DFT results

Task: estimate the r2SCAN on r2SCAN+rVV10 geometries result for a surface O atom (bonded to Si, and to Hf of the adsorbate; 0.3 Å below the adsorbate-free surface's top heavy atom) beside reacted Hf(OEt)4 (turned into C8H21HfO4 (with H from the slab, on O)) on α-cristobalite SiO2(101) with 4.9 single silanols per nm² (coverage 0.61 per nm²) (remark: other products may be lower).
Answer: Bader charge of O (ground state) -1.51 e and Bader charge of O (with the core hole, counting its charge) -0.85 e

Q: What does r2SCAN on r2SCAN+rVV10 geometries give for a surface O atom (bonded to H and 3 Al; 0.1 Å below the adsorbate-free surface's top heavy atom) beside reacted HCl (split into Cl (on Al) and H (on O)) on bare α-Al2O3 (0001) substrate (coverage 0.73 per nm²) (remark: other products may be lower)?
A: The Bader charge of O (ground state) is -1.52 e and the Bader charge of O (with the core hole, counting its charge) is -0.95 e.

Q: What does r2SCAN on r2SCAN+rVV10 geometries give for a surface O atom (bonded to 3 Hf, and to Hf of the adsorbate; 1.3 Å below the adsorbate-free surface's top heavy atom) beside the adsorbed product of the step O-Hf(NMe2)3* → O-Hf(NMe2)(NMeCH2)* + HNMe2 (earlier: Hf(NMe2)4 binds at O-H and loses NMe2 as HNMe2) on surface-hydroxylated m-HfO2(-111) (2.3 OH_t and 2.3 OH_br per nm²) (coverage 0.76 per nm²) (remark: the product may have lower forms)?
A: The Bader charge of O (ground state) is -1.34 e and the Bader charge of O (with the core hole, counting its charge) is -0.82 e.